First-principles data

Co$_5$FeO$_{12}$ (C2/m)
functional: HSE06
max abs(m) in Fe atomic spheres: 2.83 μ_B
max abs(m) in Co atomic spheres: 1.06 μ_B

CoTiI$_6$ (C2/m)
functional: HSE06
max abs(m) in Co atomic spheres: 2.61 μ_B

FeV$_3$O$_8$ (P$\bar{1}$)
functional: HSE06
max abs(m) in Fe atomic spheres: 3.97 μ_B
max abs(m) in V atomic spheres: 0.74 μ_B
max abs(m) in O atomic spheres: 0.16 μ_B

NiFe$_2$I$_6$Br$_2$ (P$\bar{3}$)
functional: HSE06
max abs(m) in Fe atomic spheres: 3.80 μ_B
max abs(m) in Ni atomic spheres: 1.50 μ_B
max abs(m) in Br atomic spheres: 0.18 μ_B